According to Boltzmann equation in r²SCAN, Sr2La2O5 (C2/c) (temperature: 300) has an average lattice thermal conductivity at 300 K (r2SCAN) of 3.04 W m⁻¹ K⁻¹, a minimum over directions of the lattice thermal conductivity κl at 300 K from r2SCAN Boltzmann transport of 1.86 W m⁻¹ K⁻¹, an anisotropy factor κ_lat(max)/κ_lat(min) at T = 300 K from the BTE with the r2SCAN meta-GGA of 2.55, an average relative linewidth ⟨Γ/ω⟩ at 300 K from the r2SCAN phonon Boltzmann equation of 4.11 % and a relative coherence contribution to the lattice thermal conductivity at 300 K (BTE, r2SCAN) of 14.57 %. At the Boltzmann equation in r²SCAN level, LiCrGeO4 (P4_122) (temperature: 300) (remark: without scattering by spins) shows an average lattice thermal conductivity at 300 K (r2SCAN) of 26.64 W m⁻¹ K⁻¹, a minimum over directions of the lattice thermal conductivity κl at 300 K from r2SCAN Boltzmann transport of 26.61 W m⁻¹ K⁻¹ and an anisotropy factor κ_lat(max)/κ_lat(min) at T = 300 K from the BTE with the r2SCAN meta-GGA of 1.00. At the Boltzmann equation in r²SCAN level, HfSnO4 (P2/c) (temperature: 300) shows an average lattice thermal conductivity at 300 K (r2SCAN) of 15.83 W m⁻¹ K⁻¹, a minimum over directions of the lattice thermal conductivity κl at 300 K from r2SCAN Boltzmann transport of 12.79 W m⁻¹ K⁻¹, an anisotropy factor κ_lat(max)/κ_lat(min) at T = 300 K from the BTE with the r2SCAN meta-GGA of 1.42, an average relative linewidth ⟨Γ/ω⟩ at 300 K from the r2SCAN phonon Boltzmann equation of 1.08 % and a relative coherence contribution to the lattice thermal conductivity at 300 K (BTE, r2SCAN) of 1.94 %. According to Boltzmann equation in r²SCAN, CaBi2Se4 (Pnma) (temperature: 300) has an average lattice thermal conductivity at 300 K (r2SCAN) of 0.65 W m⁻¹ K⁻¹, a minimum over directions of the lattice thermal conductivity κl at 300 K from r2SCAN Boltzmann transport of 0.51 W m⁻¹ K⁻¹, an anisotropy factor κ_lat(max)/κ_lat(min) at T = 300 K from the BTE with the r2SCAN meta-GGA of 1.78, an average relative linewidth ⟨Γ/ω⟩ at 300 K from the r2SCAN phonon Boltzmann equation of 6.84 % and a relative coherence contribution to the lattice thermal conductivity at 300 K (BTE, r2SCAN) of 42.05 %. At the Boltzmann equation in r²SCAN level, MgSn2O5 (Cc) (temperature: 300) shows an average lattice thermal conductivity at 300 K (r2SCAN) of 9.57 W m⁻¹ K⁻¹, a minimum over directions of the lattice thermal conductivity κl at 300 K from r2SCAN Boltzmann transport of 8.61 W m⁻¹ K⁻¹, an anisotropy factor κ_lat(max)/κ_lat(min) at T = 300 K from the BTE with the r2SCAN meta-GGA of 1.23, a mean fractional phonon linewidth ⟨Γ/ω⟩ at T = 300 K from r²SCAN of 1.4 % and a relative coherence contribution to the lattice thermal conductivity at 300 K (BTE, r2SCAN) of 3.69 %. At the Boltzmann equation in r²SCAN level, Sc3MoN4 (P-1) (temperature: 300) (remark: without scattering by electrons) shows an average lattice thermal conductivity at 300 K (r2SCAN) of 17.3 W m⁻¹ K⁻¹, a minimum over directions of the lattice thermal conductivity κl at 300 K from r2SCAN Boltzmann transport of 13.40 W m⁻¹ K⁻¹ and an anisotropy factor κ_lat(max)/κ_lat(min) at T = 300 K from the BTE with the r2SCAN meta-GGA of 1.55. At the Boltzmann equation in r²SCAN level, SrCaYRuO6 (P21) (temperature: 300) (remark: without scattering by spins) shows an average lattice thermal conductivity at 300 K (r2SCAN) of 2.91 W m⁻¹ K⁻¹, a minimum over directions of the lattice thermal conductivity κl at 300 K from r2SCAN Boltzmann transport of 2.81 W m⁻¹ K⁻¹ and an anisotropy factor κ_lat(max)/κ_lat(min) at T = 300 K from the BTE with the r2SCAN meta-GGA of 1.06. According to Boltzmann equation in r²SCAN, CdAsP (Pna2_1) (temperature: 300) has an average lattice thermal conductivity at 300 K (r2SCAN) of 6.98 W m⁻¹ K⁻¹, a minimum over directions of the lattice thermal conductivity κl at 300 K from r2SCAN Boltzmann transport of 6.61 W m⁻¹ K⁻¹, an anisotropy factor κ_lat(max)/κ_lat(min) at T = 300 K from the BTE with the r2SCAN meta-GGA of 1.13, an average relative linewidth ⟨Γ/ω⟩ at 300 K from the r2SCAN phonon Boltzmann equation of 1.04 % and a relative coherence contribution to the lattice thermal conductivity at 300 K (BTE, r2SCAN) of 0.76 %.